Computed values

DFT (r2SCAN) predicts that a Be substitutional on Si complexed with an As substitutional on Si (Be_Si–As_Si) in 4H-silicon carbide in P6₃mc (ground-state structure at each charge state q) (remark: its two charges lie on unlike sites or axes; not checked against measurements) has a trap level Et − Ev (0/−1) of 0.49 eV, a rate of change with pressure of ET − EV for the (0/-1) level of -3 meV/GPa and a pressure coefficient of the energy separation from the (0/-1) level up to the CBM of 5 meV/GPa.